Computed values

Cu₂IrO₅ (No. 2) was studied in DFT-r2SCAN, where its enthalpy of formation equals -0.7 eV atom⁻¹.
Within DFT-r2SCAN, TlAuSe₂ (No. 127) is found to have a mass density of 8.36 g/cc, a cohesion energy of 2.91 eV atom⁻¹ and a DOS at EF of 0.038 per eV per atom.
Within DFT-r2SCAN, Sc2Ga3N5 (Cmc21) is found to have a mass density of 4.91 g/cc, an E_hull (compound itself excluded from the hull) of 157 meV per atom and a cohesion energy of 5.16 eV atom⁻¹.
La5YGe4 (P21/m) was studied in DFT-r2SCAN, where its calculated VBM–CBM gap equals 0.0 eV.